Calculated properties

Formula, Symmetry, Functional, Remark, "Energy of mixing ΔE_mix (reference states: AlN and ScN, both in space group P63mc) [meV/atom]"
ScAl3N4, Cm, DFT (PBEsol), doubtful: the cell and its end members may not have kept one structure, 118.7